Formula, System, Functional, Remark, Result
"dissociative (e,2e) ionization of gas-phase SiCl2(OH) to OH⁺ and neutral SiCl2", -, PBE0-D3(BJ)//ωB97X-D3(BJ), not checked against measurements, thermochemical threshold energy at 0 K 16.54 eV
gaseous V(O)Me, name: methyloxovanadium, B2GP-PLYP-D3(BJ)//ωB97X-D3(BJ), "the singlet is spin-contaminated, so the true gap is probably about twice this", electronic energy of the singlet relative to the triplet 0.35 eV
anatase TiO2 supercell of 8 formula units containing 2 N substituted for O and 1 O vacancy, "energetically most favorable arrangement found, stress-free cell (C2/m)", DD-PBE0 on r2SCAN+rVV10 geometries, not checked against measurements, calculated band gap 2.91 eV
the gas-phase dissociation SnMe2(CF3) → SnMe(CF3) + CH3, -, B2GP-PLYP-D3(BJ)//ωB97X-D3(BJ), not checked against measurements, bond dissociation energy at 0 K 1.51 eV